First-principles data

When P2 Pt1 Sn3 in P1 ((001) biaxial strain, ε = -0.8%) is calculated with PBEsol, the volume is 22.4 Å3/atom.
We ran SevenNet-0 (machine-learned potential) on Ca1 O3 Sr2 in P-3m1 and found that its Voigt–Reuss–Hill shear modulus is 53.56 GPa, its VRH Young's modulus is 133.0 GPa, its C11 is 155.8 GPa, its C12 is 51.84 GPa, its C13 is 50.03 GPa and its C33 is 157.9 GPa.